tetragonal PZT 50/50 in P4mm by r2SCAN+rVV10 → formation energy -2.7 eV/atom
hexagonal FeZr6Sb2 in P-62m by r2SCAN meta-GGA → formation energy -0.5 eV/atom
tetragonal In3Rh in P4_2/mnm by r2SCAN meta-GGA → formation energy -0.4 eV/atom
NaB5C in I4/mmm by r2SCAN meta-GGA → formation energy -0.2 eV/atom
Rh2BeGe in Fm-3m by r2SCAN meta-GGA → formation energy -0.6 eV/atom
orthorhombic molybdenum dioxide in Pbcn by r2SCAN meta-GGA → formation energy -2.1 eV/atom [experiment: MoO2 (P21/c): formation enthalpy -588.7 kJ/mol (298 K)]
rhombohedral tin(IV) sulfide in R-3m by r2SCAN+rVV10 → formation energy -0.5 eV/atom [experiment: SnS2 (P-3m1): formation enthalpy -0.577 eV/atom (298 K)]
cubic TlNaRb2F6 in Fm-3m by r2SCAN meta-GGA → formation energy -2.7 eV/atom
monoclinic PdCu2Cs4S6 in C2/m by r2SCANh → formation energy -0.9 eV/atom
tetragonal Pt2SrGe2 in P4/nmm by r2SCAN meta-GGA → formation energy -0.8 eV/atom
rhombohedral YInB2O6 in R-3 by r2SCAN+rVV10 → formation energy -2.9 eV/atom
cubic Sc3LiO4 in Pm-3m by r2SCAN meta-GGA → formation energy -3.2 eV/atom